Computed values

| Formula | System | Method | Remark | H binding energy, interstitial reference 7.0 Å into the 4H-SiC (positive = bound), p-type limit with EF at the 4H-SiC VBM [eV] | Binding energy (positive if bound) relative to interstitial H 7.0 Å into the 4H-SiC, Fermi level at mid-gap of 4H-SiC [eV] |
|---|---|---|---|---|---|
| C on Si's site with added H near the interface of SiO2 on the polar faces of 4H-SiC | 6.4 Å into the 4H-SiC from interface 2, the C face, (000-1), of 4H-SiC against SiO2 | HSE06 hybrid DFT | one site in one model; the passivant doesn't stay bonded at the defect; not checked against measurements | 1.42 | 1.47 |